Calculated properties

ordered ZrGe₀.₅Si₀.₅O₄ [C2]; r²SCAN (remark: doubtful: it includes the strain energy of another functional's geometry); formation energy -2.92 eV per atom
Mn₅B₂Ge [Fmmm]; GGA-PBEsol; density of states N(E) averaged over approximately E_F ± 0.4 eV 0.863 states/eV per atom; spin polarization near the Fermi level 17.68 %; highest spin magnetic moment among all atomic sites 1.588 μB